crystal & case & functional & result \\
\hline
gaseous W(OB(OSiH3)2)F5 & - & ωB97X-D3(BJ) & dipole moment μ 3.97 D \\
gaseous Ti(CH2tBu)(NMe2)3 & - & PBE0-D3(BJ) & electric dipole moment 1.67 D; HOMO eigenvalue -6.12 eV; computed E$_{LUMO}$ − E$_{HOMO}$ 5.59 eV; E$_{ZPVE}$ 1032.6 kJ mol⁻¹; standard molar entropy S°_m(298 K) 649 J/(mol K); ω of the strongest IR band (harmonic) 2975 cm⁻¹ \\
gaseous GeCl2(NH3) & - & PBE0-D3(BJ) & electric dipole moment 5.50 D; HOMO eigenvalue -7.18 eV; computed E$_{LUMO}$ − E$_{HOMO}$ 6.04 eV; E$_{ZPVE}$ 107.6 kJ mol⁻¹; standard molar entropy S°_m(298 K) 355 J/(mol K); ω of the strongest IR band (harmonic) 1206 cm⁻¹ \\
gaseous Ta(SiMe3)F4 & - & PBE0-D3(BJ) & electric dipole moment 2.08 D; HOMO eigenvalue -7.52 eV; computed E$_{LUMO}$ − E$_{HOMO}$ 5.46 eV; E$_{ZPVE}$ 315.5 kJ mol⁻¹; standard molar entropy S°_m(298 K) 509 J/(mol K); ω of the strongest IR band (harmonic) 864 cm⁻¹ \\
gaseous Ni(tmeda)(C8H4F3O2S)2 (C8H4F3O2S has SMILES O=C(C=C([O-])C(F)(F)F)c1cccs1) & from the crystal with space group P21/c, 4 formula units per primitive cell & rev-vdW-DF2 & dipole moment μ 0.63 D; Ni-O bond length (avg.) 2.019 Å; Ni-N bond length (avg.) 2.140 Å \\
gaseous NbI3 & - & PBE0-D3(BJ) & dipole moment μ 0.93 D; energy of the highest occupied molecular orbital (HOMO) -6.18 eV; computed frontier orbital energy gap 2.49 eV; zero-point energy, E$_{ZPE}$ 4.7 kJ mol⁻¹; S° at 298 K 404 J/(mol K) \\
gaseous i-C3F7 & name: heptafluoroisopropyl radical & ωB97M-V without VV10//ωB97X-D3(BJ) & μ 0.49 D \\
pair of neutral As and I atoms in vacuum & positive sign corresponds to δ+ on I, lowest electronic state obtained & scalar-relativistic r2SCAN & μ at 0.3 Å separation -2.56 D; μ at 0.35 Å separation 0.00 D; μ at 0.4 Å separation 0.50 D; μ at 0.45 Å separation -2.26 D; μ at 0.5 Å separation -3.12 D; μ at 0.6 Å separation 0.19 D \\
gaseous InH2(NMe2) & - & PBE0-D3(BJ) & electric dipole moment 0.08 D; HOMO eigenvalue -5.96 eV; computed E$_{LUMO}$ − E$_{HOMO}$ 4.72 eV; E$_{ZPVE}$ 245.0 kJ mol⁻¹; standard molar entropy S°_m(298 K) 339 J/(mol K); ω of the strongest IR band (harmonic) 1846 cm⁻¹ \\
gaseous Zn(acac)2(SMe2) & acac: acetylacetonato & PBE0-D3(BJ) & electric dipole moment 2.11 D; HOMO eigenvalue -6.25 eV; computed E$_{LUMO}$ − E$_{HOMO}$ 5.34 eV; E$_{ZPVE}$ 794.2 kJ mol⁻¹; standard molar entropy S°_m(298 K) 697 J/(mol K); ω of the strongest IR band (harmonic) 1657 cm⁻¹ \\
an isolated pair of neutral N and Ti atoms & lowest electronic state found, positive if the Ti end is positive & scalar-relativistic r2SCAN & μ at 1.4 Å separation 2.25 D \\
gaseous GaH3(thf) & name: trihydrido(tetrahydrofuran)gallium & ωB97M-V without VV10//ωB97X-D3(BJ) & μ 4.92 D \\
gaseous SiHCl2N(CH3)2 & - & ωB97X-D3(BJ) & dipole moment μ 2.58 D \\
pair of neutral Sc and Cu atoms in vacuum & positive sign corresponds to δ+ on Cu, lowest electronic state obtained & scalar-relativistic r2SCAN & μ at 1.8 Å separation -1.87 D; μ at 2 Å separation -1.05 D; μ at 2.2 Å separation -1.36 D \\
gaseous Ti(C5H4tBu)2Cl2 & from the crystal with space group P21, 2 formula units per primitive cell & rev-vdW-DF2 & dipole moment μ 4.62 D; Ti-Cl bond length (avg.) 2.330 Å; Ti-C bond length (avg.) 2.421 Å \\
gaseous BH2(SMe) & - & PBE0-D3(BJ) & electric dipole moment 1.73 D; HOMO eigenvalue -7.85 eV; computed E$_{LUMO}$ − E$_{HOMO}$ 6.75 eV; E$_{ZPVE}$ 157.0 kJ mol⁻¹; standard molar entropy S°_m(298 K) 285 J/(mol K); ω of the strongest IR band (harmonic) 2592 cm⁻¹ \\